Simulation summary

| compound | space group | functional | atomic volume [Å^3/atom] |
|---|---|---|---|
| Ni₉Sn | No. 123 | DFT (PBEsol) | 11.2 |
| CsMn₂NaP₂ | No. 129 | r²SCAN+rVV10 | 22.4 |